- clean W(110) surface, surface W atom (bonded to H and 10 W, and to Si of the adsorbate; level with the adsorbate-free surface's top heavy atom; one of 2 alike) beside intact adsorbed SiH2I2, coverage 0.88 per nm²: PBEsol ΔSCF on r2SCAN+rVV10 geometries (remark: its lab check passed, but had no case like this; at best metastable, as a reacted form is lower) W 4f7/2 core-level binding energy relative to E_F (calibrated against one experimental peak) 31.06 eV, W 4f7/2 relative binding energy (substrate line set to zero) -0.33 eV